{"formula": "cubic RhSi (rhodium silicide)", "sg": "P213", "case": "stoichiometric composition", "xc": "PBEsol + transition-state theory with r2SCAN vibrations", "remark": "the same calculation in r2SCAN missed its lab check on diffusion in compounds; a lower path may exist", "activation energy for net-transport (not tracer) diffusion of Si at 300 °C [eV]": 2.13, "log10 of the mass-transport (non-tracer) diffusion coefficient of Si in cm²/s at 100 °C": -29.6, "log10 of the mass-transport (non-tracer) diffusion coefficient of Si in cm²/s at 300 °C": -19.6, "log10 of the mass-transport (non-tracer) diffusion coefficient of Si in cm²/s at 400 °C": -16.8}